First-principles data

YTaN [Pmmn], no spin | r2SCAN | mean atomic volume 16.1 Å³ per atom
NbP2Se7 [C2/m] | r²SCAN+rVV10 | mean atomic volume 27.8 Å³ per atom
ZrNiCu2 [Pmc21] | r2SCAN | mean atomic volume 13.8 Å³ per atom
orthorhombic ScFe2CaN3 [Pmmn] | r2SCAN | mean atomic volume 12.2 Å³ per atom